Simulation summary

Calculations on the reaction Mo(CH2CHCH2)Cp(CO)2* → Mo(cyclo[CCHCHCHCH])(CH2CHCH2)(CO)2* + H* on Mo(110) precovered with 1.1 (Cp) per nm² (1.75 nm² cell) with rev-vdW-DF2 yield a stretched C-H bond length in the TS geometry (bond breaking) of 1.44 Å, a transition-state imaginary-mode wavenumber with immobile slab atoms, sign dropped of 830 cm-1, a Bader charge on the adsorbate in the transition state (net) of -3.26 e and a zero-point energy contribution to the forward activation barrier of -0.18 eV.
Calculations on the reaction cymene* + O* → cyclo[C(C(CH3)2)CHCHC(CH3)CHCH]* + OH* on Ru(0001) (cymene: p-cymene) with rev-vdW-DF2 yield a stretched C-H bond length in the TS geometry (bond breaking) of 1.46 Å, a TS H···O distance (bond formation) of 1.16 Å, a transition-state imaginary-mode wavenumber with immobile slab atoms, sign dropped of 1217 cm-1, a Bader charge on the adsorbate in the transition state (net) of -0.98 e and a zero-point energy contribution to the forward activation barrier of -0.13 eV.
With rev-vdW-DF2, we obtain for dissociation of adsorbed CH2NH into adsorbed CHNH and an adsorbed H atom on Si-terminated MnP-type RhSi(011) (axes b < a < c) a stretched C-H bond length in the TS geometry (bond breaking) of 1.51 Å, a transition-state imaginary-mode wavenumber with immobile slab atoms, sign dropped of 937 cm-1, a Bader charge on the adsorbate in the transition state (net) of -1.03 e and a zero-point energy contribution to the forward activation barrier of -0.15 eV.
Calculations on CCHCHCCCHO* dissociation to CCHCHCCCO* + H* at the (211) surface of rhodium with rev-vdW-DF2 yield a stretched C-H bond length in the TS geometry (bond breaking) of 1.53 Å, a transition-state imaginary-mode wavenumber with immobile slab atoms, sign dropped of 721 cm-1, a Bader charge on the adsorbate in the transition state (net) of -1.01 e and a zero-point energy contribution to the forward activation barrier of -0.15 eV.